(100)-oriented NbCrO4 surface in I-4m2, 7.7 Å slab; DFT-PBEsol; largest on-site spin moment 2.281 Bohr magnetons